At the MACE-MPA-0 (machine-learned potential) level, PdAgCuO4 (space group Imma, orthorhombic) (under biaxial strain of -1% in the (001) plane) shows a strain-induced change in total energy of 0.768 meV atom⁻¹ and an average in-plane stress (σxx + σyy)/2 (tensile > 0) of -1.001 GPa.
According to PET-MAD-S 1.6 (machine-learned potential), La2Sc2HfZrPt4 (space group C222, orthorhombic) (+4.5% shear, axes [100] and [001]) has a strain-induced change in total energy of 5.048 meV atom⁻¹ and a shear stress of 1.539 GPa.
According to rev-vdW-DF2, SiBi4Te7 (space group P-3m1) (+0.75% biaxial strain in the (0001) plane) has a strain-induced change in total energy of 0.727 meV atom⁻¹ and an average in-plane stress (σxx + σyy)/2 (tensile > 0) of 0.471 GPa.
According to r2SCAN meta-GGA, LaSc3As4Se4 (space group Pm) (+0.75% biaxial strain in the (010) plane) has a strain-induced change in total energy of 0.899 meV atom⁻¹ and an average in-plane stress (σxx + σyy)/2 (tensile > 0) of 0.959 GPa.
According to SevenNet-0 (machine-learned potential), Si2N2O (space group Cmc2_1, orthorhombic) (+1.2% shear, axes [100] and [010]) has a strain-induced change in total energy of 0.396 meV atom⁻¹ and a shear stress of 0.869 GPa.
At the PET-OMAD-S (machine-learned potential) level, BaSbAs2 (space group C2/m) (+2.25% shear strain between [010] and [100]) shows a strain-induced change in total energy of 1.218 meV atom⁻¹ and a shear stress of 0.598 GPa.
At the MACE-MPA-0 (machine-learned potential) level, RhCo6Pt (space group P4/mmm, tetragonal) (under biaxial strain of -4.5% in the (100) plane) shows a strain-induced change in total energy of 57.47 meV atom⁻¹ and an average in-plane stress (σxx + σyy)/2 (tensile > 0) of -18.37 GPa.
According to MACE-MPA-0 (machine-learned potential), RuPd5 (space group C2/m, monoclinic) (uniaxial strain ∥ [100]: +1.6%) has a strain-induced change in total energy of 2.014 meV atom⁻¹ and a uniaxial tensile stress (negative in compression) of 2.654 GPa.
At the SevenNet-l3i5 (machine-learned potential) level, Pb4GeS2Se3 (space group R-3m, rhombohedral) (biaxially strained by -1.5% in the (11-20) plane, cell otherwise fixed) shows a strain-induced change in total energy of 4.674 meV atom⁻¹ and an average in-plane stress (σxx + σyy)/2 (tensile > 0) of -1.887 GPa.
According to PET-OMat-S (machine-learned potential), Ru9Ni (space group P-6m2, hexagonal) (under biaxial strain of -3.6% in the (0001) plane) has a strain-induced change in total energy of 74.87 meV atom⁻¹ and an average in-plane stress (σxx + σyy)/2 (tensile > 0) of -26.93 GPa.
According to Stillinger-Weber (force field), CdZn4S2Se3 (space group R3m, rhombohedral) (under biaxial strain of +2.4% in the (0001) plane) has a strain-induced change in total energy of 10.44 meV atom⁻¹ and an average in-plane stress (σxx + σyy)/2 (tensile > 0) of 3.098 GPa.
According to MACE-MPA-0 (machine-learned potential), SnPdTe3Se (space group P3m1, trigonal) (under biaxial strain of +1.5% in the (0001) plane) has a strain-induced change in total energy of 2.484 meV atom⁻¹ and an average in-plane stress (σxx + σyy)/2 (tensile > 0) of 0.982 GPa.
According to PBEsol+D3(BJ), rhombohedral Sb2Te3 (space group R-3m, rhombohedral) (+2.25% shear, axes [1-100] and [0001]) has a strain-induced change in total energy of 2.477 meV atom⁻¹ and a shear stress of 1.139 GPa.
According to GGA-PBEsol, BeAs2 (space group C2/c, monoclinic) (under biaxial strain of +1.6% in the (001) plane) has a strain-induced change in total energy of 3.932 meV atom⁻¹ and an average in-plane stress (σxx + σyy)/2 (tensile > 0) of 2.072 GPa.
At the MACE-MPA-0 (machine-learned potential) level, In2Ga3P5 (space group Imm2, orthorhombic) (under biaxial strain of +1.6% in the (100) plane) shows a strain-induced change in total energy of 5.317 meV atom⁻¹ and an average in-plane stress (σxx + σyy)/2 (tensile > 0) of 2.263 GPa.
At the PET-OMat-S (machine-learned potential) level, Ni2SnSb (space group P-6m2) (+2.25% biaxial strain in the (11-20) plane, other dimensions held) shows a strain-induced change in total energy of 12.36 meV atom⁻¹ and an average in-plane stress (σxx + σyy)/2 (tensile > 0) of 4.762 GPa.
At the SevenNet-0 (machine-learned potential) level, moganite (SiO2) (space group C2/c) (+1.5% uniaxial strain along [100]) shows a strain-induced change in total energy of 0.274 meV atom⁻¹ and a uniaxial tensile stress (negative in compression) of 0.742 GPa.
According to PET-MAD-S 1.6 (machine-learned potential), Pd2As (space group Cmc2_1, orthorhombic) (under biaxial strain of -3.6% in the (001) plane) has a strain-induced change in total energy of 15.63 meV atom⁻¹ and an average in-plane stress (σxx + σyy)/2 (tensile > 0) of -4.568 GPa.
According to GGA-PBEsol, MgSn5Se6 (space group C2/m, monoclinic) (+3.6% shear, axes [100] and [010]) has a strain-induced change in total energy of 3.145 meV atom⁻¹ and a shear stress of 1.091 GPa.
According to CHGNet 0.3.0 (machine-learned potential), Sb2RuFeO6 (space group Cm, monoclinic) (uniaxial strain ∥ [100]: -1.5%) (remark: doubtful: it relaxed to a cell whose proportions differ from the given one's by over 8%) has a strain-induced change in total energy of 0.538 meV atom⁻¹ and a uniaxial tensile stress (negative in compression) of -0.782 GPa.
At the MACE-MPA-0 (machine-learned potential) level, Y2BiO2 (space group I4/mmm) (+1.2% uniaxial strain along [100]) shows a strain-induced change in total energy of 0.590 meV atom⁻¹ and a uniaxial tensile stress (negative in compression) of 0.775 GPa.
At the r2SCAN meta-GGA level, Mg4IrPtAl2 (space group P-6m2) (+2% biaxial strain in the (0001) plane) (remark: doubtful) shows a strain-induced change in total energy of 10.04 meV atom⁻¹.
At the PET-MAD-S 1.6+D3(BJ) (machine-learned potential) level, ε-FeSi (+3% uniaxial deformation along [110], cell otherwise fixed) shows a strain-induced change in total energy of 11.33 meV atom⁻¹ and a uniaxial tensile stress (negative in compression) of 11.10 GPa.
According to PET-OMat-S (machine-learned potential), FeCo6Pt7 (space group C2/m, monoclinic) (under biaxial strain of +3% in the (001) plane) has a strain-induced change in total energy of 21.17 meV atom⁻¹ and an average in-plane stress (σxx + σyy)/2 (tensile > 0) of 8.143 GPa.